First-principles data

Task: estimate the r2SCAN result for BiAlO3 (Pcca, orthorhombic).
Answer: formation energy -2.3 eV per atom

Q: What does r²SCAN+rVV10 give for In2Te3 (I41md)?
A: The formation energy is -0.4 eV per atom.
Experimentally, In2Te3 (F-43m) has a formation enthalpy of -191.7 kJ/mol.